clean InAs (110), reaction GeH4(g) → GeH3* + H* (dissociative adsorption; GeH3 goes to the In atom and H to the As atom) at two bonded surface atoms (bare In and bare As), 1.57 nm² surface cell
functional: r2SCAN+rVV10
length of the newly formed Ge-In bond in the product: 2.61 Å
length of the newly formed H-As bond in the product: 1.53 Å